Simulation summary

Calculations on cubic WTe₂ (Pa3̄) with LDA (remark: doubtful: it includes the strain energy of another functional's geometry) yield an energy difference ΔE with respect to the trigonal prismatic 2H phase of 475.2 meV/atom.